Q: What does PBEsol on HSE06 geometries give for a complex of a chlorine substitutional on oxygen and an interstitial hydrogen atom in monoclinic ZrO2 [#14] (charge -1, spin 1/2, on the O site with 3 Zr at a mean 2.09 Å, about C1 symmetry, nucleus: Zr with 7 O at 2.05 to 2.28 Å, 3.17 Å from the atom with the most spin) (remark: hardly checked against measurements for such a metal; much of the isotropic part may be the PAW potential's error; the isotropic part is numerically unsure by about 3 MHz; the orbital term is left out, and may be large; the isotropic part lacks core polarization)?
A: The isotropic ⁹¹Zr hyperfine coupling a is 18.4 MHz.

Q: What does r2SCAN on HSE06 geometries give for a complex of a titanium substitutional on hafnium and an interstitial hydrogen atom in HfZrO4 [#7] (polar orthorhombic phase, Hf and Zr in alternate (001) planes, charge -2, spin 1/2, about C1 symmetry, nucleus: Zr with 7 O at 2.05 to 2.25 Å, 3.42 Å from the atom with the most spin) (remark: hardly checked against measurements for such a metal; the isotropic part is numerically unsure by about 3 MHz; the isotropic part lacks core polarization; in a test radical the isotropic part was over 25% off the all-electron value)?
A: The isotropic ⁹¹Zr hyperfine coupling a is -3.50 MHz.